DFT results

| formula | space group | method | density of states N(E) averaged over approximately E_F ± 0.2 eV [states/eV per atom] |
|---|---|---|---|
| Nb2PtAg3 | Pmm2 | r2SCAN | 0.444 |